Q: What does r2SCAN meta-GGA give for Li3AgNp2S6 (C2/m)?
A: The electrons per atom (filled shells, Ag 4d) is 9.8, the band centre from the valence band top (filled shells, Ag 4d) is -3.39 eV, the electrons per atom (filled shells, Np 6d) is 2.3, the electrons per atom (filled shells, Np 5f) is 3.9, the band centre from the valence band top (filled shells, Np 5f) is -1.40 eV and the electrons per atom (filled shells, S 3p) is 4.7.

Q: What does r2SCAN meta-GGA give for YCuAl3 (I4mm)?
A: The wavelength (dip in reflectance) is 410 nm and the reflectance (dip in reflectance) is 56 %.